Calculated properties

dried amorphous SiO2, with strained, exposed Si and 1.4 free OH per nm², C atom (in C3H6O; bonded to 3 H and C; 0.3 Å above the adsorbate-free surface's top heavy atom) of reacted acetone (inserted into a surface Si-O bond), coverage 0.69 per nm²
functional: HSE06 ΔSCF on r2SCAN+rVV10 geometries
remark: not checked against measurements; one small patch, and a learned potential made the glass; the surface is metastable, as it has a lower form; other products may be lower
core-level C 1s binding-energy shift (relative to C bonded to 3 H and C in gaseous acetone): -0.97 eV